Calculated properties

In the lab, unstrained AgGaS2 (chalcopyrite, I-42d) shows a band gap of 2.7 eV (298 K). According to optB88-vdW, chalcopyrite AgGaS2 (I-42d) (+1.5% biaxial strain in the (110) plane) has a calculated band gap of 0.95 eV.
At the B3LYP level, Al4Se3SCl4 (P3m1, no. 156) shows a calculated band gap of 5.12 eV.